Calculated properties

GaP (F-43m), Shockley partial of 30° character, Burgers vector 1/6⟨112⟩, line along ⟨110⟩, glide plane (111), core structure: glide set, with its core atoms paired along the line, dipole array with cores 19 Å apart / dielectric-dependent r2SCAN hybrid on r2SCAN geometries (remark: not checked against measurements) / line energy (core, elastic and stacking fault parts, mean of the Ga and P cores) 0.464 eV/Å
clean Ru(0001), reaction benzotriazole → C6H5N3* (with its ring open), 1.01 nm² cell / r2SCAN+rVV10 (remark: not checked against measurements) / reaction energy (from the separated reactants to the adsorbed products, with the surface annealed) -4.64 eV